Simulation summary

Within r2SCAN meta-GGA, the point defect Ge<sub>O</sub> (site 3 of 4) in TaVO<sub>5</sub> in #62 (site fraction 1/20) is found to have a M<sub>tot</sub> per cell of 2 μB.